DFT results

Sr$_{2}$FeIr (space group #160); r2SCAN+rVV10; sizes of spin moments (with spin-orbit coupling, Fe) 2.82 μB
K$_{2}$AuSb (space group #63), (110) facet, terminated by a half-occupied layer of K over Sb; r2SCAN+rVV10; outer atoms move out from slab middle (K) -0.46 Å
IrAl3 (space group P63/mmc), neutral Ir vacancy, Ir-rich; DFT-r2SCAN; defect formation energy 3.57 eV
GdAl (space group #57), (010) facet, terminated by Gd over Al; DFT-r2SCAN; moment within spheres of topmost atoms (Gd) 7.46 μB
cotunnite HfO$_{2}$ (space group #62), Hf vacancy; r2SCAN with HSE06 band edges; zero phonon line (electron capture at charge -3) 2.89 eV; relaxation energy (electron capture at charge -3) 1.06 eV; mean phonon energy (electron capture at charge -3) 50 meV; lower bound on the Huang Rhys factor (electron capture at charge -3) 21.2; classical barrier to nonradiative capture (electron capture at charge -3) 0.80 eV; emission peak if radiative (electron capture at charge -3) 1.84 eV
BaAl$_{2}$Sb$_{2}$O$_{7}$ (space group #155), (0001) facet, terminated by a half-occupied layer of Ba over 3 O; DFT-r2SCAN; filled surface states above valence top 0.11 eV; tensile surface stress averaged over directions -2.4 N/m
AsSe2 (space group C2), neutral Se vacancy, site 4c at 0.09 0.37 0.57, Se-rich; r2SCAN+rVV10; unrelaxed formation energy 1.61 eV; change of net moment 0.0 μB
diamond cubic Si, As-As pair (As$_{Si}$–As$_{Si}$); DFT-HSE06; net spin moment (charge +2) 0 μB; net spin moment (charge +1) 1 μB; net spin moment (charge 0) 0 μB
Al$_{2}$Si$_{2}$O$_{7}$ (space group #15), Ti dopant on an Al site; r2SCAN with HSE06 band edges; emission width at 300 K (hole capture at charge 0) 0.79 eV
Nb$_{3}$TeI$_{3}$Cl$_{4}$ (space group #156); r2SCAN+rVV10; energy above hull 47 meV/atom; cohesive energy 4.07 eV/atom; density 5.02 g/cm³; formation energy with spin-orbit coupling -1.120 eV/atom
Dy$_{2}$Cu(SO$_{4}$)$_{2}$(TeO$_{3}$)$_{2}$ (space group #2), (010) facet, terminated by O over O and Te, from the bulk band edges; DFT-r2SCAN (remark: 4f levels left out); ionization energy 6.85 eV
SrBi$_{2}$Ta$_{2}$O$_{9}$ (space group #139); DFT-r2SCAN; energy of formation -2.58 eV/atom
Cu$_{3}$TaTe$_{3}$Se (space group #160), (11$\bar{2}$0) facet, terminated by Te over a half-occupied layer of Cu and CuTaTeSe, from the bulk band edges; r2SCAN+rVV10; ionization energy 4.48 eV
La4N2Se3 (space group C2/c), Dy on La's site, site 8f at 0.16 0.42 0.57, in the growth that favours it most; r2SCAN+rVV10 with HSE06 band edges (remark: further charges may be stable); formation energy with Fermi level in mid gap 0.41 eV
La$_{2}$SiO$_{4}$Se (space group #57), Se vacancy; r2SCAN with HSE06 band edges (remark: further charges may be stable); transition level above valence band (+2/+1) 1.88 eV; transition level below conduction band (+2/+1) 1.87 eV; transition level above valence band (+1/0) 2.54 eV; transition level below conduction band (+1/0) 1.21 eV
K3NpO4(OH)2·2H2O (space group P21/c), (001) surface, ending in O2H over H, from the bulk band edges; DFT-r2SCAN; electron affinity 4.11 eV